First-principles data

compound; space group; case; method; remark; surface energy [J m-2]; lab value
Cu3Sn(0001); P63/mmc; 8.4 Å slab; PET-MAD-S 1.6 (machine-learned potential); -; 1.08; -
GeSiO4(1 0 0); Pmn21; 5.6 Å slab; DFT-LDA; doubtful: it includes the strain energy of another functional's geometry; 1.69; -
trigonal Te; P3121; (10-11) surface, 8.4 Å film; MACE-MPA-0 (machine-learned potential); doubtful; 0.36; -
β-TaNO(0 1 0); -; 10.1 Å slab; PET-OMAD-S (machine-learned potential); -; 3.16; -
CdO(0 0 1); Fm-3m; 9.4 Å slab; SevenNet-0 (machine-learned potential); -; 0.52; CdO (Fm-3m): mean surface energy 0.5 J/m² (rough surface enthalpy from heat of dissolution of powder, heat of solution calorimetry)
alpha-quartz GeO2(0001); -; 9.6 Å slab; MACE-MPA-0 (machine-learned potential); -; 0.49; -
Cd2SSe(11-20); P3m1; 6.3 Å slab; DFT (PBEsol); -; 0.36; -
α-cristobalite-like CO2(1 0 0); -; 4.0 Å slab; PET-MAD-S 1.6 (machine-learned potential); -; -0.73; -
bcc In(1 1 1); -; 8.6 Å slab; DFT-LDA; doubtful: it includes the strain energy of another functional's geometry; 0.53; In (I4/mmm): mean surface energy 0.63 J/m² (generally measured just below melting point)
hexagonal ZnTe(11-20); P63mc; 6.5 Å slab; SevenNet-l3i5 (machine-learned potential); -; 0.21; ZnTe (F-43m): surface energy 0.56 J/m² ((110) face, fracture energy, fracture experiments)
Fe2RuPb; Fm-3m; (110) surface, 8.7 Å film; DFT (PBEsol); -; 0.88; -
ZrSiO4(1 1 0); I41/amd; 9.4 Å slab; RPBE; -; 1.02; -
SnGeO4(1 0 0); Cmmm; 6.5 Å slab; SevenNet-0 (machine-learned potential); -; 0.79; -
t-HfO2(1 0 0); -; 10.7 Å slab; DFT (PBE); doubtful: it includes the strain energy of another functional's geometry; 1.08; -
MgAl5(0 1 0); C2/m; 8.8 Å slab; SevenNet-0 (machine-learned potential); -; 0.65; -
Pb2SSe(11-20); P3m1; 5.0 Å slab; r2SCAN meta-GGA; doubtful: it includes the strain energy of another functional's geometry; 0.16; -
HfZr2Ni3Al3(0 1 0); Amm2; 11.8 Å slab; DFT (PBEsol); -; 2.33; -
CuAl7; R-3m; (11-20) surface, 4.3 Å film; DFT-LDA; doubtful: it includes the strain energy of another functional's geometry; 1.30; -
ScIn2Al3N6; P31m; (10-10) surface, 4.9 Å film; DFT (PBEsol); -; 1.71; -
Ni3Sn(0001); P63/mmc; 8.4 Å slab; PET-OMat-S (machine-learned potential); -; 1.40; -
CoNiSi4(1 0 1); P4/mmm; 6.2 Å slab; DFT-LDA; doubtful: it includes the strain energy of another functional's geometry; 1.59; -
TaNb2C3(0 0 1); Immm; 14.3 Å slab; DFT (PBE); -; 2.98; -
Ca2Y2CAs2(11-20); P-6m2; 6.2 Å slab; PET-OMat-S (machine-learned potential); -; 0.76; -
beta-Ga2O3(1 0 0); C2/m; 6.0 Å slab; PET-MAD-S 1.6 (machine-learned potential); -; 0.62; -